Calculated properties

WTaS4 in P-6m2
functional: r²SCAN+D3(BJ)
volume: 18.7 Å³ per atom

CaAg6Ga2 in P4/mmm
functional: DFT-r2SCAN
volume: 18.9 Å³ per atom

V3Nb in Cmcm
functional: DFT-PBEsol
volume: 14.1 Å³ per atom

TaPd6Zn in P4/mmm, at 3 GPa
functional: DFT-r2SCAN
volume: 14.7 Å³ per atom

CdHg3BeTe5 in R3m
functional: DFT-r2SCAN
volume: 32.9 Å³ per atom

Heusler MnCo2Ge, (111) plane strained biaxially by -1%
functional: DFT-r2SCAN
volume: 11.3 Å³ per atom

Sr2WTiO6 in C2/m
functional: DFT-r2SCAN
volume: 12.3 Å³ per atom

MgCdSTe in R3m
functional: SCAN
volume: 28.7 Å³ per atom